Crystal	Symmetry	Case	Method	Result
tetragonal Co2RuTa	P4/mmm	-1.2% uniaxial strain along [100]	BEEF-vdW	density of electronic states g(E) within roughly 0.2 eV on either side of the Fermi level 1.058 states/eV per atom; average vF 3.124 10⁵ m/s; E_strain 1.132 meV/atom; uniaxial stress (+ tensile, − compressive) -2.309 GPa
tetragonal CoSi2TaV	I-4m2	-	DFT-r2SCAN	density of electronic states g(E) within roughly 0.2 eV on either side of the Fermi level 0.659 states/eV per atom; spin polarisation near the Fermi level 10.13 %; highest spin magnetic moment among all atomic sites 2.321 Bohr magnetons
hexagonal CuGdIn	P-62m	-	DFT-PBEsol	density of electronic states g(E) within roughly 0.2 eV on either side of the Fermi level 0.547 states/eV per atom; spin polarisation near the Fermi level -5.88 %; highest spin magnetic moment among all atomic sites 6.829 Bohr magnetons
tetragonal AuPd2Pt	P4/mmm	+3% biaxial strain in the (001) plane, other dimensions held	r2SCAN+SOC	density of electronic states g(E) within roughly 0.2 eV on either side of the Fermi level 1.328 states/eV per atom; average vF 2.509 10⁵ m/s; E_strain 32.56 meV/atom; average in-plane stress (tensile positive) 10.23 GPa